Computed values

Q: What does DFT (PBEsol) give for the (311) face of Al2 Co1 in Fm-3m, #225 (nonmagnetic calculation)?
A: The surface energy is 1.69 J/m2.

Q: What does Boltzmann equation in PET-MAD, on a structure that the potential relaxed and DFT didn't give for K1 Li1 Na1 P1 in R3m, #160 (temperature: 300)?
A: The mean lattice thermal conductivity at 300 K by the Boltzmann equation in a learned potential is 1.79 W/(m K), the lattice thermal conductivity in its best direction at 300 K by the Boltzmann equation in a learned potential is 2.13 W/(m K), the lattice thermal conductivity in its worst direction at 300 K by the Boltzmann equation in a learned potential is 1.11 W/(m K), the ratio of the best direction's lattice thermal conductivity to the worst's at 300 K by the Boltzmann equation in a learned potential is 1.91, the mean lattice thermal conductivity with one isotope of each element at 300 K by the Boltzmann equation in a learned potential is 1.80 W/(m K) and the mean width of the phonons, as a share of their frequency, at 300 K by the Boltzmann equation in a learned potential is 3.60 %.

Task: estimate the Boltzmann equation in r2SCAN, with Zn's mass set to 24.3 result for Mg1 N4 Si2 Zn1 in P2$_{1}$, #4 (temperature: 300, grain: 20, mass of: Zn, mass: 24.3).
Answer: share of the lattice thermal conductivity that is tunnelling between modes at 300 K by the Boltzmann equation in r2SCAN, with one element's mass changed 0.47 %, share of the heat-carrying phonons' scattering that is by four-phonon collisions at 300 K by the Boltzmann equation in r2SCAN, with one element's mass changed 2.2 %, free path beyond which half of the heat is carried at 300 K by the Boltzmann equation in r2SCAN, with one element's mass changed 261.7 nm, lattice thermal conductivity along a at 300 K by the Boltzmann equation in r2SCAN, with one element's mass changed 61.29 W/(m K), lattice thermal conductivity along b at 300 K by the Boltzmann equation in r2SCAN, with one element's mass changed 64.83 W/(m K) and lattice thermal conductivity along c at 300 K by the Boltzmann equation in r2SCAN, with one element's mass changed 60.67 W/(m K)

Q: What does r2SCAN+rVV10 give for Cl4 Mg2 S2 Sn1 in P-3m1, #164?
A: The volume is 22.6 Å³/atom.

Task: estimate the r2SCAN meta-GGA result for SmAcBe2O5 in P21/c (remark: without LO-TO splitting).
Answer: top optical phonon 885 cm-1

Q: What does r2SCAN meta-GGA give for Re1 Se1 Te1 in F-43m, #216?
A: The net moment is 0.00 μB/atom.

Q: What does linear response in r2SCAN give for Ag1 Al1 Ga1 in P3m1, #156 (spin-orbit: if heavy)?
A: The electron-phonon coupling λ is 0.50.

Task: estimate the an optimally tuned hybrid (PBE-based, with a spin-orbit correction) result for zinc blende ZnS in F-43m, #216.
Answer: theoretical excess of the least direct gap over the band gap, by the optimally tuned hybrid 0.00 eV

Task: estimate the r2SCAN meta-GGA result for Sr7LaV4O16 in P4mm.
Answer: density 5.46 g/cm³, energy above competing phases -6 meV/atom, cohesive energy 5.98 eV/atom and states at Fermi level 0.10 per eV per atom

Task: estimate the HSE06 hybrid DFT result for Co4Al2O9 in P-3c1 (temperature: 300).
Answer: lattice thermal conductivity in its best direction at 300 K by the Boltzmann equation in HSE06 55.63 W/(m K), mean lattice thermal conductivity with one isotope of each element at 300 K by the Boltzmann equation in HSE06 53.79 W/(m K), share of the heat-carrying phonons' scattering that is by four-phonon collisions at 300 K by the Boltzmann equation in HSE06 1.2 %, free path beyond which half of the heat is carried at 300 K by the Boltzmann equation in HSE06 148.4 nm, lattice thermal conductivity along a at 300 K by the Boltzmann equation in HSE06 51.74 W/(m K) and lattice thermal conductivity along b at 300 K by the Boltzmann equation in HSE06 51.74 W/(m K)

Q: What does HSE06 hybrid DFT give for pyrite-type GeN$_{2}$?
A: The theoretical band gap is 3.86 eV.

Q: What does r2SCAN meta-GGA give for Ge2 Te3 in P-31m, #162 (carriers: holes, per-atom: 0.1)?
A: The superconducting temperature with 0.1 holes per atom in r2SCAN is 4.1 K, the superconducting temperature by anisotropic theory with 0.1 holes per atom in r2SCAN is 4.4 K, the electron-phonon coupling λ with 0.1 holes per atom in r2SCAN is 1.17 and the logarithmic mean energy of the phonons that couple with 0.1 holes per atom in r2SCAN is 4.1 meV.